Simulation summary

Within DFT-PBEsol, Mg₂Mo₄NiRh₅ in I4/mmm, No. 139 (+1% biaxial strain parallel to (001)) is found to have a density of states within about 0.4 eV of the Fermi level of 0.692 states/eV per atom and a mean in-plane stress, positive in tension of 3.389 GPa.
Within RPA@r²SCAN, InGaMgO4 in R3m is found to have an energy of formation of -2.30 eV/atom.
Al4InGaP4As2 in Cm (+4.5% uniaxial strain along [001]) was studied in DFT-r2SCAN, where its calculated smallest direct gap equals 1.751 eV.
La₂Au₆Al in P3̄m1, No. 164 ([0001] axis strained uniaxially by -1.6%) was studied in DFT-PBEsol (remark: doubtful), where its energy relative to the unstrained cell equals 0.978 meV/atom.
Within OFR2, CeGa in Pm3̄m, No. 221 is found to have a net moment of 0.43 μB/atom.
Within DFT-PBEsol, V₂MoCoIr₂Si₃ in Amm2, No. 38 is found to have a calculated band gap of 0.00 eV.
Within HISS+SOC, BiInTe₃ in R3m, No. 160 is found to have a mean electron mass of 0.19 m_e.
Within DFT-r2SCAN, chalcopyrite cadmium germanium arsenide in I4̄2d, No. 122 is found to have an energy of formation of -0.16 eV/atom. Measurements on it find a formation enthalpy of -64.8 kJ/mol, or -0.168 eV/atom.
Within PET-OMat-S+D3(BJ) (machine-learned potential), TiGeO₄ in I4₁/amd, No. 141 (lattice parameters set to ZrGeO₄ values) is found to have a bulk modulus of 108 GPa.
Mg₂ZrGeN₄ in P2/m, No. 10 (lattice parameters set to Mg₂ZrSnN₄ values) was studied in DFT-PBEsol, where its calculated smallest direct gap equals 0.204 eV.
Hf₄V₂Ge₅ in Ibam, No. 72 was studied in PET-OMat-S (machine-learned potential), where its energy of formation equals -0.61 eV/atom.
Within HISS, C₉H₅N in P1̄, No. 2 (external pressure of 1 GPa) (remark: doubtful) is found to have a hole mass (harmonic mean over directions) of 3.409 m_e.
K2VCl5Br in I4mm was studied in DFT-r2SCAN, where its density equals 2.697 g/cm³, its mean distance to the nearest neighbour equals 2.581 Å, its lattice constant a equals 6.883 Å, its lattice constant c equals 10.04 Å and its mean distance from the K site to its 12 nearest neighbours equals 3.480 Å.
Within r²SCAN+D3(BJ), HfZr2TaSe8 in P2/m (+1.6% uniaxial strain along [100]) is found to have a density of states within about 0.4 eV of the Fermi level of 0.304 states/eV per atom, an energy relative to the unstrained cell of 2.254 meV/atom and a uniaxial stress, positive in tension of 1.871 GPa.
Si₃Ge₅ in R3m, No. 160 (+1.5% biaxial strain parallel to (0001)) was studied in Tersoff (force field), where its energy relative to the unstrained cell equals 5.794 meV/atom and its mean in-plane stress, positive in tension equals 2.802 GPa.
Zr₄FeNiBi₂ in Pm, No. 6 was studied in DFT-r2SCAN, where its energy of formation equals -0.31 eV/atom.
MnFe2PtPd2 in P2/m was studied in DFT-PBEsol (remark: not the ground state), where its density of states within about 0.2 eV of the Fermi level equals 0.664 states/eV per atom, its spin polarisation near the Fermi level equals -41.84 % and its largest spin moment on one atom equals 3.552 μB.
Ba₂AlSnP in P2₁/m, No. 11 was studied in DFT-r2SCAN, where its elastic Debye temperature equals 209.3 K.
Co₅Ni₃Cu₂ in Amm2, No. 38 was studied in DFT-HSE06, where its calculated band gap equals 0.00 eV.
Cu₂C₃S₃ in P1̄, No. 2 was studied in SOGGA (remark: doubtful: it includes the strain energy of another functional's geometry), where its energy of formation equals 0.06 eV/atom.
Within DFT-PBEsol, HfZrTaO₆ in I4mm, No. 107 is found to have a density of states within about 0.2 eV of the Fermi level of 0.516 states/eV per atom.
Within HSEsol, CrPt₅ in Pm, No. 6 (lattice parameters set to CrAu₅ values) is found to have a net moment of 0.21 μB/atom.
Fe₃Ni₅ in R3̄m, No. 166 (-1.6% biaxial strain parallel to (0001)) was studied in PBEsol+DMFT, where its largest lasting moment of a d shell in the paramagnet equals 1.737 μB and its largest instantaneous moment of a d shell equals 2.338 μB.
Ru₅Ni₂Si₂Ge₂ in P3m1, No. 156 (lattice parameters set to Co₅Ni₂Si₂Ge₂ values) was studied in revTPSS, where its density of states within about 0.4 eV of the Fermi level equals 0.651 states/eV per atom.
Cd6Ni in R-3 was studied in SevenNet-l3i5 (machine-learned potential), where its lowest optical phonon at the zone centre (negative if imaginary) equals 42.32 cm⁻¹.
Mn₅Co in P6̄2m, No. 189 was studied in r²SCAN+rVV10, where its volume equals 10.2 Å³/atom.
RbNiO6I in P312 (at 4.5 GPa) was studied in DFT-HSE06, where its onset of strong absorption (10 per μm) equals 3.416 eV, its reflectance at 589 nm equals 12.95 %, its refractive index at 589 nm equals 2.124, its extinction coefficient at 589 nm equals 0.000, its refractive index at 193 nm equals 1.764 and its extinction coefficient at 193 nm equals 1.078.
BeHg₃SeTe₃ in Amm2, No. 38 (external pressure of 1 GPa) was studied in DFT-HSE06, where its onset of strong absorption (10 per μm) equals 2.122 eV, its reflectance at 589 nm equals 31.68 %, its refractive index at 589 nm equals 3.511, its extinction coefficient at 589 nm equals 0.454, its refractive index at 193 nm equals 1.994 and its extinction coefficient at 193 nm equals 1.863.
Within DFT-HSE06, Li₇TaO₆ in R3, No. 146 (+1.5% [0001]/[112̄0] shear strain) is found to have a mean distance to the nearest neighbour of 1.915 Å, a shortest distance from Li to its first shell of neighbours of 1.852 Å and a longest distance from Li to its first shell of neighbours of 2.073 Å.
PbHfN2 in P4/nmm was studied in DFT-r2SCAN, where its mean electron mass equals 0.23 m_e.
Within DFT-HSE06, PbWO4 in I41/amd is found to have an energy of formation of -1.87 eV/atom. In experiments on PbWO4 (tetragonal, I41/a), the formation enthalpy is -1121.3 kJ/mol, or -1.9369 eV/atom (298 K).
Within PET-OMat-S (machine-learned potential), AuAg₂S₂ in C2/m, No. 12 (remark: doubtful: it relaxed to a cell whose proportions differ from the given one's by over 8%; without LO-TO splitting) is found to have a top optical phonon of 325 cm-1.